{"compound": "α-cristobalite SiO2(101) with 4.9 single silanols per nm²", "system": "reaction O-Hf(C5H5)(NMe2)2* + iPrOH → O-Hf(C5H5)(NMe2)(OiPr)* + HNMe2 (co-reactant's ligand exchange; following O-H* + HfCp(NMe2)3 → O-Hf(C5H5)(NMe2)2* + HNMe2; the grafted Hf is bonded to one O of the surface), 1.63 nm² cell", "method": "RPBE//r²SCAN+rVV10", "remark": "not checked against measurements; other bonds change too", "reaction energy from separated reactants to separated products [eV]": -0.93, "reaction energy ΔE, separated reactants → adsorbed products (before desorption) [eV]": 0.00, "energy required to desorb the gaseous product [eV]": -0.93}
{"compound": "Ru(101̄5) slab with an Al(CH₃) adsorbate layer", "system": "1.35 nm² surface supercell", "method": "r²SCAN+rVV10//rev-vdW-DF2", "remark": "not checked against measurements", "average formation energy per adsorbate at a coverage of 0.7 nm⁻², relative to bulk Al and gas-phase CH₄ and H₂ [eV]": -1.80, "average formation energy per adsorbate at a coverage of 3.0 nm⁻², relative to bulk Al and gas-phase CH₄ and H₂ [eV]": -1.68, "average formation energy per adsorbate at a coverage of 4.4 nm⁻², relative to bulk Al and gas-phase CH₄ and H₂ [eV]": -1.64, "average formation energy per adsorbate at a coverage of 8.9 nm⁻², relative to bulk Al and gas-phase CH₄ and H₂ [eV]": -1.34, "average formation energy per adsorbate at a coverage of 11.8 nm⁻², relative to bulk Al and gas-phase CH₄ and H₂ [eV]": -0.98}
{"compound": "R3m InGaZnO₄ with 25% of the Zn atoms replaced by Si (3.1×10²¹ cm⁻³)", "system": "crystal with separate Ga and Zn layers, neutral dopants in a periodic supercell, undoped r2SCAN lattice parameters, without SOC", "method": "HSE06 on r²SCAN geometries", "remark": "not checked against measurements; the valence band edge is ill-defined", "doping-induced shift of the lowest sublevel of the split valence band edge [eV]": -1.117, "spectral weight (SW) of the lowest of the levels split from the top of the valence band [%]": 17, "change in energy with doping of the next-to-lowest level arising from valence band edge splitting [eV]": -0.332, "weight of the second-lowest split VBM level in the spectral function [%]": 23}
{"compound": "SiI₃/RuSi(110) (CsCl-type, Ru/Si-terminated)", "method": "rev-vdW-DF2", "remark": "this method missed its lab check", "ΔEf (vs. HI(g), SiH₄(g), H₂(g)) [eV]": -4.44}
{"compound": "SrZrO₃ perovskite", "system": "(001) film, biaxial ε∥ = +2%, SG Pnma, pc axes a ≤ b", "method": "r²SCAN+rVV10", "remark": "not checked against measurements", "cell parameter a [angstrom]": 4.182, "b lattice parameter [angstrom]": 4.182, "lattice parameter c [angstrom]": 4.046, "V per formula unit [Å³]": 70.77, "average cation–anion–cation bond angle between linked octahedra [°]": 156.5}
{"compound": "a-InGaZnO₄ (cooling rate 3 K/ps)", "system": "In atom (bonded to 6 O at 2.06 to 2.30 Å), defect-free quenched configuration #3", "method": "HSE06 on r²SCAN geometries", "remark": "such values missed their lab check, which had only other elements; a learned potential made the glass", "C_Q(¹¹⁵In) [MHz]": -191}
{"compound": "initially bare amorphous HfO2, after replacing 2.5 O per nm² by 2 F each", "system": "removal of one surface atom as HfF4(g), 1.20 nm² cell", "method": "rev-vdW-DF2//r²SCAN+rVV10", "remark": "not checked against measurements; a rebuilt layer, which a real surface needn't reach; an upper bound; one patch of a glass that a learned potential made", "removal energy at the easiest site found, with any ligands taken from the surface [eV]": 5.35}
{"compound": "amorphous In-Zn-O with In:Zn = 1:3", "system": "O atom (bonded to 4 Zn at 1.87 to 2.40 Å), defect-free quenched configuration #2", "method": "r²SCAN with semicore states", "remark": "such values missed their lab check; a learned potential made the glass", "¹⁷O quadrupole coupling constant (C_Q) [MHz]": 1.76}
{"compound": "gaseous Ti(SiH3)4", "method": "PBE0-D3(BJ)", "remark": "a species has a lower, rearranged form", "d(Ti-Si), centre to ligand [angstrom]": 2.599, "IAO net atomic charge on the central titanium atom [e]": 1.00, "QTAIM charge on the central Ti [e]": 1.35}
{"compound": "an SnS-type monolayer of GeS", "system": "uniform polarization reversal at fixed lattice", "method": "LDA", "remark": "not checked against measurements", "energy barrier ΔE for ferroelectric switching [meV per 4-atom cell]": 73.29}
{"compound": "the gas-phase dissociative electron attachment e⁻ + SnH2(OMe2) → SnH(OMe2)⁻ (as loosely held pieces) + H", "method": "ωB97M-V//ωB97X-D3(BJ)", "remark": "not checked against measurements", "Eth (thermochemical, 0 K) [eV]": 1.95}
{"compound": "gas-phase ion-pair formation e⁻ + Ta(O)Me3 → TaMe3⁺ + O⁻ + e⁻", "method": "B2GP-PLYP-D3(BJ)//ωB97X-D3(BJ)", "remark": "not checked against measurements", "Eth (thermochemical, 0 K) [eV]": 13.58}
{"compound": "dissociative ionization of gaseous Ta(OH) to Ta + OH⁺ + 2 e⁻ by electron impact", "method": "r²SCAN-D4//ωB97X-D3(BJ)", "remark": "not checked against measurements; includes a large, rough spin-orbit shift; an atom's spin-orbit lowering may be too small", "Eth (thermochemical, 0 K) [eV]": 17.75}
{"compound": "gaseous ZrHCl", "system": "name: chlorohydridozirconium", "method": "r²SCAN-D4//ωB97X-D3(BJ)", "remark": "the singlet is spin-contaminated, so the true gap is probably about twice this", "E(singlet) − E(triplet) [eV]": 0.16}
{"compound": "Br-covered Mo(110) at a coverage of 14.3 Br atoms/nm², starting from the clean surface", "system": "reaction 1/2 Br2(g) → Br(surface), surface unit cell of 0.84 nm²", "method": "rev-vdW-DF2//r²SCAN+rVV10", "remark": "r2SCAN+rVV10 missed its lab check; a rebuilt layer, which a real surface needn't reach", "average reaction energy from zero to this coverage [eV]": -1.63, "average reaction energy from 10.7 per nm² to this coverage [eV]": -0.48}
{"compound": "Cl atom transfer from adsorbed AlCl₄ to the Al-terminated θ-CuAl₂(001) surface, leaving AlCl₃*", "method": "r²SCAN+rVV10//rev-vdW-DF2", "remark": "this method puts whole depositions too far uphill", "ΔE of reaction with adsorbates at infinite separation [eV]": 0.10}
{"compound": "MgO", "space_group": "Fm-3m", "system": "Pd on Mg's site", "method": "HSE", "maximum stable charge state [e]": 2, "lowest value of q among the stable charge states [e]": -2}
{"compound": "monoclinic ZrO2", "space_group": "P21/c", "system": "Te on O's site, on the O site with 4 Zr neighbours at a mean 2.21 Å, net spin 0 μB at charge +6 and 1 μB at charge +5", "method": "DD-r²SCAN + one-dimensional multiphonon theory with HSE06 coupling", "remark": "it has rearranged away from the named sites; one charge is never the lowest (negative U); an unsure charge correction; one vibration describes it poorly; the host also self-traps holes; the repulsion is overstated; such values missed their lab check badly, and real capture can be far faster", "direct multiphonon hole capture cross-section at 300 K, charge state +5 [cm²]": 3.5e-23}
{"compound": "amorphous Al₂O₃ film surface with an areal OH density of 7.2/nm²", "system": "tetrakis(dimethylamido)hafnium adsorbed on a full inhibitor layer of acetylacetone (enol) (bound by Hacac + OH* → C5H7O2* + H2O; 3.6 per nm²), less one molecule per cell,, 1.11 nm² surface unit cell", "method": "r²SCAN+rVV10", "remark": "not checked against measurements; one patch of a glass that a learned potential made; the slab has a lower form", "molecular adsorption energy, E(surface + molecule) − E(surface) − E(molecule) [eV]": -0.80}
{"compound": "Br substitutional at the Se site of freestanding single-layer GaSe", "method": "HSE", "remark": "such values missed their lab check", "charge-state transition level (+/0) referenced to the VBM [eV]": 1.93, "charge-state transition level (+/0) under the CBM [eV]": 0.92, "CTL (+1/0) w.r.t. vacuum [eV]": -4.39, "charge-state transition level (0/−) referenced to the VBM [eV]": 2.18, "charge-state transition level (0/−) under the CBM [eV]": 0.67, "CTL (0/-1) w.r.t. vacuum [eV]": -4.13}
{"compound": "zinc blende Si₀.₅Ge₀.₅", "space_group": "F4̄3m", "system": "Cd_{Si} defect, ordered-alloy cell, N↑ − N↓ equivalent to 1 μB with defect charge -1 and 0 μB with defect charge -2", "method": "r²SCAN", "remark": "less sure for a partly filled level; such values missed their lab check", "emission FWHM at 0 K for electron capture in charge state -1 [eV]": 0.08}
{"compound": "gaseous Zn(C14H24N)(C5Me5) (C14H24N has SMILES Cc1c(C)c(C)[c-](CCCN(C)C)c1C)", "system": "from the crystal with space group P21/c, 4 formula units per primitive cell", "method": "rev-vdW-DF2", "electric dipole moment [D]": 4.11, "average length of the Zn–C bonds [angstrom]": 2.049, "average length of the Zn–N bonds [angstrom]": 2.252}
{"compound": "zinc oxide", "system": "Hf_{Zn} defect, q = +2, without phonon-carrier scattering, orientational average", "method": "r²SCAN + T-matrix and Boltzmann transport", "remark": "this method missed its lab check on dopants that give free carriers; the defect's scattering is probably a little low; the change in the bonds probably reaches beyond the atoms calculated", "critical defect concentration for a 10% drop in κL at 300 K [cm^-3]": 6.5e+18, "critical defect concentration for a 50% drop in κL at 300 K [cm^-3]": 1.1e+20}
{"compound": "p(2×2) buckled-dimer reconstruction of clean Si(100)", "system": "gain peak (mostly the antisymmetric C-H stretch of CH3 bonded to C; the higher in wavenumber of 2 such) in the infrared difference spectrum (after less before, reacting groups only, field normal to the surface, 20 cm-1 line width) of the step Hf(NEtMe)4 → Hf(NEtMe)3* + NEtMe*, 1.2 nm² supercell", "method": "r²SCAN+rVV10", "remark": "the product may have lower forms", "harmonic frequency [cm-1]": 3095}
{"compound": "beta-gallium oxide", "system": "Cᵢ defect, total magnetic moment 0 μB for q = 0 and 1 μB for q = -1, metastable configuration at q = 0", "method": "HSE", "charge-state transition level (0/−) referenced to the VBM [eV]": 3.64, "charge-state transition level (0/−) under the CBM [eV]": 0.57}
{"compound": "isolated Mg⁰–Ti⁰ atom pair", "system": "for the lowest-energy unrestricted determinant found", "method": "scalar-relativistic Hartree-Fock", "remark": "unlike r2SCAN's", "net number of unpaired electrons at 0.15 Å": 4, "net number of unpaired electrons at 0.8 Å": 2, "net number of unpaired electrons at 2 Å": 2, "net number of unpaired electrons at 2.2 Å": 2, "net number of unpaired electrons at 2.4 Å": 2}
{"compound": "an isolated pair of neutral Cl and Rh atoms", "system": "lowest electronic state found, positive if the Rh end is positive", "method": "scalar-relativistic r²SCAN", "electric dipole moment at an internuclear distance of 0.6 Å [D]": 0.03, "electric dipole moment at an internuclear distance of 0.7 Å [D]": 1.91, "electric dipole moment at an internuclear distance of 0.8 Å [D]": 4.62, "electric dipole moment at an internuclear distance of 0.9 Å [D]": 3.94, "electric dipole moment at an internuclear distance of 1 Å [D]": 0.77, "electric dipole moment at an internuclear distance of 1.1 Å [D]": 0.27}
{"compound": "the gas-phase reaction Ga(NMe2)(OH)2 → Ga(NMe2)(OH) + OH", "method": "a collision-limit estimate on r²SCAN-D4//PBE0-D3(BJ)", "remark": "not checked against measurements", "upper limit of log10 k∞ (k∞ in s⁻¹) at 200 °C": -27.1, "upper limit of log10 k∞ (k∞ in s⁻¹) at 300 °C": -19.3, "upper limit of log10 k∞ (k∞ in s⁻¹) at 400 °C": -13.7}
{"compound": "gallium nitride", "system": "V_{N}–Fe_{Ga} center, charge +2, spin 2, about Cs symmetry, nucleus: Ga with 4 N at 1.94 to 1.96 Å, 3.09 Å from the atom with the most spin, mean of 2 alike", "method": "DD-PBE0 on HSE06 geometries", "⁶⁹Ga quadrupole coupling constant [MHz]": 4.74, "spin-up minus spin-down electron count in the atom's Voronoi cell [electrons]": 0.009}
{"compound": "beta-silicon nitride", "space_group": "P6₃/m", "system": "V_{N}–Si_{N} center, charge 0, on the N site with 3 Si at 1.73 Å and the N site with 3 Si at 1.73 to 1.74 Å, atom: N with 3 Si at 1.72 to 1.73 Å, 4.9 Å from the defect", "method": "HSE06 ΔSCF on r²SCAN geometries", "remark": "such values missed their lab check", "N 1s XPS chemical shift vs. the equivalent site in the defect-free crystal [eV]": -0.14, "ΔEB(N 1s) relative to the perfect-crystal N site average [eV]": -0.04}
{"compound": "tetragonal (P42/nmc) HfO2 with Gd on 12.5% of the cation sites, Ti on 6.25% of the cation sites and compensating vacancies on 3.12% of the O sites", "system": "stress-free, one quasi-random Hf26Gd4Ti2O62 cell", "method": "r²SCAN", "remark": "not checked against measurements; the tetragonal cell is distorted, and is tetragonal only on average; nearer to cubic than to tetragonal", "average ion-clamped dielectric constant ε∞": 4.72}
{"compound": "isolated Te⁰–Pt⁰ atom pair", "system": "ΔE = E_pair − ΣE_atom, lowest electronic state identified", "method": "scalar-relativistic r²SCAN", "remark": "not checked against measurements; lacks spin-orbit coupling, which matters here", "interatomic potential energy U(r) at r = 2 Å [eV]": -1.774, "interatomic potential energy U(r) at r = 2.2 Å [eV]": -3.683}